DFT results

Q: What does r²SCAN give for an O atom (bonded to 2 In and 1 Ga; 3.41 Å from the defect) at an O vacancy holding one H (charge +1; as H on metal; the missing O was bonded to 3 In; nearest metals In at 2.0 Å, In at 2.2 Å, In at 2.3 Å, Ga at 3.2 Å and Zn at 3.6 Å) in low-density non-crystalline InGaZnO4 (mass density 4.75 g/cm³) (remark: not checked against measurements; a learned potential made the glass; without the cell's charged background, about 0.2 eV higher per unit of positive charge; with the core hole its sign may differ)?
A: The initial-state O 1s binding-energy shift (relative to its element's mean in the defect-free film) is 0.19 eV and the initial-state O 1s binding-energy shift (relative to the same atom without the defect) is 0.11 eV.